Computed values

Compound  Space group  System  Theory  Remark  Result  experiment
LaTaN2O  Pbcm, no. 57  (010)-oriented surface, 11.2 Å thick film  TM  -  computed band gap 1.71 eV  bulk LaTaN2O (perovskite): optical gap = 2.0 eV (powder, from absorption onset wavelength, diffuse reflectance)
Ca4Co8Ga11Ge  Imm2, no. 44  -  r²SCAN  -  DOS near EF (about ±0.4 eV) 0.614 states/eV per atom  -
CaMo2Ge2C  P4/mmm, no. 123  neutral point defect Ca_Mo, 24-atom supercell, referenced to the pure elements  HSE06  doubtful: it includes the strain energy of another functional's geometry  E_f 2.28 eV  -
CrAl2  I41/amd  -  MACE-MPA-0 (machine-learned potential)  without LO-TO splitting  top zone-centre optical mode 316 cm-1  -
Cs2AgCuBr3Cl3  Fmm2, no. 42  -  LDA  doubtful: it includes the strain energy of another functional's geometry  alloy formation enthalpy from the I4/mmm parent compounds Cs2AgCuBr6 and Cs2AgCuCl6 3.825 meV atom⁻¹  -
PbCdZn2Se4  I-4, no. 82  (100)-oriented surface, 15.3 Å thick film  HISS  -  computed band gap 2.46 eV  -
TiMn2Al  P4/mmm  neutral Ti-on-Al antisite, 32-atom cell, from the pure elements  r²SCAN  doubtful  E_f 0.91 eV  -
CuAlTe2 (copper aluminum telluride)  I-42d, no. 122  -  HSE06  -  computed widest DOS gap near the Fermi level EF 2.184 eV; computed HOMO-LUMO gap 2.184 eV  band gap = 2.06 eV (approximate)